Calculated properties

ordered WS₀.₅Se₁.₅ in C2/m, no. 12 | DFT-LDA (remark: doubtful) | effective mass of electrons: 0.49 m_0
Hf4Zr3TiS16 in P-3m1 | PBE+D3(BJ) | effective mass of electrons: 0.59 m_0
MgBiSbO₆ in P4₂nm, no. 102 | r2SCAN meta-GGA | effective mass of electrons: 0.25 m_0
Ti₂GeSiO₈ in C2, no. 5 | DFT (PBEsol) (remark: doubtful) | effective mass of electrons: 4.54 m_0
Bi₂InSbTe₆ in Pm, no. 6 | r2SCAN+D3(BJ) (remark: doubtful) | effective mass of electrons: 0.22 m_0
3R-WS2 in R3m | r2SCAN+D3(BJ) | effective mass of electrons: 0.57 m_0
Ti₄SnGeO₁₂ in C222, no. 21 | r2SCAN meta-GGA | effective mass of electrons: 2.18 m_0
ordered SrSe₀.₇₅S₀.₂₅ in Pm3̄m, no. 221 | DFT (PBEsol) | effective mass of electrons: 0.37 m_0
ordered Sn₀.₂₅Ge₀.₇₅O₂ in C2/m, no. 12 | DFT (PBEsol) | effective mass of electrons: 0.21 m_0
Mg6ZnCdO8 in Cm | PW91 | effective mass of electrons: 0.29 m_0
CdSnSi₂O₇ in C2, no. 5 | mBJ | effective mass of electrons: 0.46 m_0
InAlO₃ in R3c, no. 161 | DFT-LDA | effective mass of electrons: 0.31 m_0
ordered Sb₂Se₁.₅Te₁.₅ in Pm, no. 6 | DFT-LDA | effective mass of electrons: 0.25 m_0
Rb₃KSe₂Br₁₂ in P4̄m2, no. 115 | PBEsol+D3(BJ) | effective mass of electrons: 0.41 m_0
InGaSc₂O₆ in Cm, no. 8 | DFT (PBEsol) | effective mass of electrons: 0.38 m_0
cubic bismuth stannate | rSCAN | effective mass of electrons: 0.40 m_0
GST124 in R3m, no. 160, isolated sheet, 1-layer slab | rev-vdW-DF2 | effective mass of electrons: 0.09 m_0
Hf3Si3N8 in R3 | DFT (PBE) | effective mass of electrons: 0.98 m_0
Hf₃S₅Se in R3, no. 146, isolated sheet, 1-layer slab | r2SCAN+D3(BJ) | effective mass of electrons: 0.43 m_0
ordered InBr₀.₅I₀.₅ in C2/m, no. 12 | DFT (PBEsol) | effective mass of electrons: 0.18 m_0
CsRb₃Ga₄S₈ in C2, no. 5 | DFT (PBE) | effective mass of electrons: 0.33 m_0
ZnGa2S4 in R-3m | PBE+D3(BJ) | effective mass of electrons: 0.19 m_0
2H-molybdenum ditelluride | r2SCAN meta-GGA | effective mass of electrons: 0.52 m_0
sinoite (disilicon dinitride oxide) | DFT (PBEsol) | effective mass of electrons: 0.46 m_0
NaLi₂Sb in P6₃mc, no. 186 | DFT-LDA | effective mass of electrons: 0.33 m_0
MgCdSn2O6 in Pmc21 | DFT (PBE) | effective mass of electrons: 0.20 m_0
Ge₂SnSiO₈ in P1, no. 1 | DFT-LDA | effective mass of electrons: 0.82 m_0
Li4H3O3Br in P21/m | DFT (PBEsol) | effective mass of electrons: 0.52 m_0
ordered In₀.₇₅Ga₀.₂₅P in P4̄3m, no. 215 | DFT (PBEsol) | effective mass of electrons: 0.06 m_0
ScInAl₂O₆ in R3, no. 146 | DFT (PBE) | effective mass of electrons: 0.40 m_0
InGa₂Al₂Sb₂As₃ in Cm, no. 8 | DFT-LDA | effective mass of electrons: 0.04 m_0
Al2SeS in P63mc, sheet, 2 layers | r2SCAN+rVV10 (remark: doubtful) | effective mass of electrons: 0.53 m_0